compound & system & functional & remark & atoms-in-molecules (AIM) charge on O with the core vacancy present and its charge counted [e] \\
\hline
clean (001)-oriented monoclinic HfO2 surface & surface O atom (bonded to 2 Hf, and to C of the adsorbate; 0.1 Å above the adsorbate-free surface's top heavy atom; O-Hf 2.41 to 2.43 Å, O-adsorbate C 1.24 Å) beside reacted hexafluorobutadiene (split into C4F4 (on Hf and O) and 2 × F (on Hf)), coverage 0.95 per nm² & r2SCAN on r2SCAN+rVV10 geometries & the surface is metastable, as it has a lower form; other products may be lower; less sure, as electrons probably drifted into a level that the hole pulls down & -0.75 \\